When a neutral S vacancy (site 2 of 3) in W2S3Se (P3m1) (24-atom cell) is calculated with HSE06@PBE, the theoretical width of the largest electronic gap close to E$_F$ is 1.086 eV and the theoretical energy gap between occupied and unoccupied states is 1.086 eV.
When a neutral Ge vacancy in GeSi2O6 (C2) (36-atom cell) is calculated with DFT (PBEsol), the theoretical width of the largest electronic gap close to E$_F$ is 3.549 eV and the theoretical energy gap between occupied and unoccupied states is 0.305 eV.